DFT results

compound, space group, system, functional, result, measured
GeNbTa, #139, -, r2SCAN, ρ_calc 11.08 g/cm3; mean nearest-neighbour distance 2.670 Å; lattice constant a 3.820 Å; c-axis lattice parameter 14.23 Å; average of the 5 shortest interatomic distances from the Nb site 2.723 Å, -
Sr4Ni3As, Pmm2, -, r2SCAN, ρ_calc 4.732 g/cm3; mean nearest-neighbour distance 2.676 Å; lattice constant a 4.272 Å; b lattice parameter 4.543 Å; c-axis lattice parameter 10.88 Å; average of the 2 shortest interatomic distances from the As site 2.345 Å, -
GeNiY, #194, -, PBEsol, ρ_calc 6.900 g/cm3; mean nearest-neighbour distance 2.592 Å; lattice constant a 4.150 Å; c-axis lattice parameter 7.106 Å; average of the 12 shortest interatomic distances from the Y site 2.983 Å, -
CsMgP, #129, -, HSE06, ρ_calc 3.527 g/cm3; mean nearest-neighbour distance 2.955 Å; lattice constant a 4.508 Å; c-axis lattice parameter 8.719 Å; average of the 4 shortest interatomic distances from the Mg site 2.640 Å, -
ScSi₂, #12, -, PBEsol, ρ_calc 3.242 g/cm3; mean nearest-neighbour distance 2.433 Å; lattice constant a 5.205 Å; b lattice parameter 5.260 Å; c-axis lattice parameter 7.633 Å; lattice angle β of the conventional cell 97.55 degrees, -
AsSeTa, #129, -, PBEsol, ρ_calc 10.27 g/cm3; mean nearest-neighbour distance 2.706 Å; lattice constant a 3.810 Å; c-axis lattice parameter 7.457 Å; average of the 9 shortest interatomic distances from the Ta site 2.762 Å, -
CHfRu₃, #221, +1.6% biaxial strain in the (110) plane, r2SCAN, ρ_calc 12.00 g/cm3; mean nearest-neighbour distance 2.202 Å; shortest Hf nearest-neighbour distance 2.841 Å; longest center-to-vertex distance in the Hf coordination polyhedron 2.916 Å; strain component in the direction normal to (110) -1.022 %, -
AgCoNi₂, #44, -, PBEsol, ρ_calc 9.808 g/cm3; mean nearest-neighbour distance 2.482 Å; lattice constant a 2.593 Å; b lattice parameter 8.342 Å; c-axis lattice parameter 4.448 Å; average of the 12 shortest interatomic distances from the Ag site 2.587 Å, -
melilite-type Ge₂MnOS₆Sr₂, -, spins alternating (100) planes, r2SCAN, ρ_calc 3.426 g/cm3; mean nearest-neighbour distance 2.230 Å, "Ge2MnOS6Sr2 (tetragonal, P-421m): density = 3.45 g/cm³ (calculated from lattice parameters, X-ray)"
In₂Ir₂PdTi₃Zn, #38, -, r2SCAN, ρ_calc 10.42 g/cm3; mean nearest-neighbour distance 2.621 Å; lattice constant a 3.048 Å; b lattice parameter 12.96 Å; c-axis lattice parameter 7.505 Å; average of the 13 shortest interatomic distances from the Ti site 2.925 Å, -
BNPbPd, #129, -, r2SCAN, ρ_calc 9.366 g/cm3; mean nearest-neighbour distance 1.939 Å; lattice constant a 3.896 Å; c-axis lattice parameter 7.907 Å; average of the 5 shortest interatomic distances from the Pb site 2.758 Å, -
N₂Pb₃Sc₈Sn, #38, -, r2SCAN, ρ_calc 6.438 g/cm3; mean nearest-neighbour distance 2.460 Å; lattice constant a 6.224 Å; b lattice parameter 6.224 Å; c-axis lattice parameter 15.02 Å; average of the 9 shortest interatomic distances from the Pb site 3.107 Å, -
La4Al3, R-3, -, r2SCAN, ρ_calc 5.287 g/cm3; mean nearest-neighbour distance 3.099 Å; lattice constant a 14.32 Å; c-axis lattice parameter 6.755 Å; average of the 14 shortest interatomic distances from the Al site 3.606 Å, -
Ca₂O₆WZn, #87, -, r2SCAN, ρ_calc 5.986 g/cm3; mean nearest-neighbour distance 2.032 Å; lattice constant a 5.467 Å; c-axis lattice parameter 7.898 Å; average of the 12 shortest interatomic distances from the Ca site 2.771 Å, -
Cd₆GeLa₂Si, #38, -, r2SCAN, ρ_calc 7.387 g/cm3; mean nearest-neighbour distance 2.807 Å; lattice constant a 6.277 Å; b lattice parameter 6.279 Å; c-axis lattice parameter 12.01 Å; mean distance between the Cd site and its first-shell neighbors 2.788 Å, -
GaMgPt, #194, -, r2SCAN, ρ_calc 9.905 g/cm3; mean nearest-neighbour distance 2.654 Å; lattice constant a 4.369 Å; c-axis lattice parameter 5.865 Å; shortest Pt–X distance (X any atom) 2.522 Å, -